First-principles data

We ran the study of doping limits (r²SCAN, against HSE06's band edges) on spinel magnesium orthogermanate and found that its depth of the n-type pinning level below the bottom of the conduction band is 0.15 eV and its p-type doping limit above the VBM is 1.40 eV.
We ran the study of doping limits (r²SCAN, against HSE06's band edges) on MgP2 (Pna21) and found that its depth of the n-type pinning level below the bottom of the conduction band is -0.28 eV and its p-type doping limit above the VBM is -0.07 eV.
When HgZnSeS (R3m) is calculated with the study of doping limits (r²SCAN+rVV10, against HSE06's band edges), the depth of the n-type pinning level below the bottom of the conduction band is -0.34 eV, the p-type doping limit above the VBM is -0.18 eV and the higher of the two doping limits, each measured into the gap from its band edge is -0.18 eV.
When BaGa2GeS6 (P1) is calculated with the study of doping limits (r²SCAN, against HSE06's band edges), the depth of the n-type pinning level below the bottom of the conduction band is 1.546 eV and the p-type doping limit above the VBM is 1.26 eV.
We ran the study of doping limits (r²SCAN+rVV10, against HSE06's band edges) on Ba2TaN3 (C2/c) and found that its depth of the n-type pinning level below the bottom of the conduction band is -0.55 eV.
When Hg3BeS4 (I-42m) is calculated with the study of doping limits (r²SCAN+rVV10, against HSE06's band edges), the depth of the n-type pinning level below the bottom of the conduction band is -0.25 eV and the p-type doping limit above the VBM is 0.15 eV.
When Al4GeSb2Te (I-42m) is calculated with the study of doping limits (r²SCAN+rVV10, against HSE06's band edges), the depth of the n-type pinning level below the bottom of the conduction band is 0.63 eV and the p-type doping limit above the VBM is 0.43 eV.
We ran the study of doping limits (r²SCAN+rVV10, against HSE06's band edges) on GeAs4S8 (F-43m) and found that its depth of the n-type pinning level below the bottom of the conduction band is 0.48 eV and its p-type doping limit above the VBM is 0.31 eV.
When CuHgInTe3 (Cm) is calculated with the study of doping limits (r²SCAN, against HSE06's band edges), the depth of the n-type pinning level below the bottom of the conduction band is -0.054 eV and the p-type doping limit above the VBM is -0.01 eV.
When AgCdGaTe3 (Cm) is calculated with the study of doping limits (r²SCAN+rVV10, against HSE06's band edges), the depth of the n-type pinning level below the bottom of the conduction band is 0.157 eV and the p-type doping limit above the VBM is -0.05 eV.
We ran the study of doping limits (r²SCAN+rVV10, against HSE06's band edges) on Sb2Te2S (R-3m) and found that its depth of the n-type pinning level below the bottom of the conduction band is 0.04 eV and its p-type doping limit above the VBM is -0.37 eV.
When Cd3Te2Se (Cc) is calculated with the study of doping limits (r²SCAN+rVV10, against HSE06's band edges), the depth of the n-type pinning level below the bottom of the conduction band is -0.50 eV and the p-type doping limit above the VBM is -0.19 eV.
When BaB4Se7 (Pmn21) is calculated with the study of doping limits (r²SCAN, against HSE06's band edges), the depth of the n-type pinning level below the bottom of the conduction band is 1.44 eV, the p-type doping limit above the VBM is -0.21 eV and the higher of the two doping limits, each measured into the gap from its band edge is 1.44 eV.
When CdZn4Se4S (Imm2) is calculated with the study of doping limits (r²SCAN, against HSE06's band edges), the depth of the n-type pinning level below the bottom of the conduction band is -0.261 eV and the p-type doping limit above the VBM is -0.32 eV.
When Ag2ZnSnSeS3 (Cm) is calculated with the study of doping limits (r²SCAN, against HSE06's band edges), the depth of the n-type pinning level below the bottom of the conduction band is 0.132 eV and the p-type doping limit above the VBM is -0.01 eV.
When KZnScTe3 (Cmcm) is calculated with the study of doping limits (r²SCAN, against HSE06's band edges), the depth of the n-type pinning level below the bottom of the conduction band is 0.29 eV and the p-type doping limit above the VBM is -0.37 eV.
We ran the study of doping limits (r²SCAN, against HSE06's band edges) on chalcopyrite silver gallium telluride and found that its depth of the n-type pinning level below the bottom of the conduction band is 0.33 eV and its p-type doping limit above the VBM is -0.31 eV.
When HgZn2Te3 (Cc) is calculated with the study of doping limits (r²SCAN+rVV10, against HSE06's band edges), the depth of the n-type pinning level below the bottom of the conduction band is 0.31 eV and the p-type doping limit above the VBM is -0.45 eV.
When Cu2MgSiTe4 (I-42m) is calculated with the study of doping limits (r²SCAN, against HSE06's band edges), the depth of the n-type pinning level below the bottom of the conduction band is 0.96 eV and the p-type doping limit above the VBM is -0.05 eV.
When calcium trisulfide (P-421m) is calculated with the study of doping limits (r²SCAN, against HSE06's band edges), the depth of the n-type pinning level below the bottom of the conduction band is 1.44 eV and the p-type doping limit above the VBM is 0.47 eV.
When Sr2H3I (P-3m1) is calculated with the study of doping limits (r²SCAN+rVV10, against HSE06's band edges), the depth of the n-type pinning level below the bottom of the conduction band is 0.26 eV and the p-type doping limit above the VBM is 1.40 eV.
When Ca2Ga2Se5 (P-3m1) is calculated with the study of doping limits (r²SCAN+rVV10, against HSE06's band edges), the depth of the n-type pinning level below the bottom of the conduction band is -0.808 eV and the p-type doping limit above the VBM is -0.11 eV.
We ran the study of doping limits (r²SCAN+rVV10, against HSE06's band edges) on Tl2BeCl4 (P21/m) and found that its depth of the n-type pinning level below the bottom of the conduction band is 1.03 eV.
We ran the study of doping limits (r²SCAN, against HSE06's band edges) on rhombohedral BTO (R3m) and found that its depth of the n-type pinning level below the bottom of the conduction band is -0.58 eV and its p-type doping limit above the VBM is 1.05 eV.
We ran the study of doping limits (r²SCAN, against HSE06's band edges) on NaGaO2 (Pna21) and found that its depth of the n-type pinning level below the bottom of the conduction band is -0.93 eV and its p-type doping limit above the VBM is 1.09 eV.
We ran the study of doping limits (r²SCAN, against HSE06's band edges) on CdInAlO4 (Cmcm) and found that its depth of the n-type pinning level below the bottom of the conduction band is -0.36 eV and its p-type doping limit above the VBM is 1.38 eV.
When erbium selenite (P-1) is calculated with the study of doping limits (r²SCAN, against HSE06's band edges), the depth of the n-type pinning level below the bottom of the conduction band is 1.49 eV.
We ran the study of doping limits (r²SCAN, against HSE06's band edges) on ZrAl8C7 (R-3m) and found that its depth of the n-type pinning level below the bottom of the conduction band is -1.50 eV and its p-type doping limit above the VBM is 0.13 eV.
We ran the study of doping limits (r²SCAN, against HSE06's band edges) on CdIn4As4Se (R3m) and found that its depth of the n-type pinning level below the bottom of the conduction band is -0.70 eV and its p-type doping limit above the VBM is 0.14 eV.
We ran the study of doping limits (r²SCAN, against HSE06's band edges) on Ag2MgSnS4 (I-42m) and found that its depth of the n-type pinning level below the bottom of the conduction band is 0.423 eV and its p-type doping limit above the VBM is 0.32 eV.
When rock-salt BaTe (Fm-3m) is calculated with the study of doping limits (r²SCAN, against HSE06's band edges), the depth of the n-type pinning level below the bottom of the conduction band is -1.38 eV, the p-type doping limit above the VBM is -0.33 eV and the min(n-type doping limit below CBM, p-type doping limit above VBM) is -1.38 eV.
We ran the study of doping limits (r²SCAN+rVV10, against HSE06's band edges) on hexagonal gallium(III) phosphide and found that its depth of the n-type pinning level below the bottom of the conduction band is -0.05 eV and its p-type doping limit above the VBM is -0.86 eV.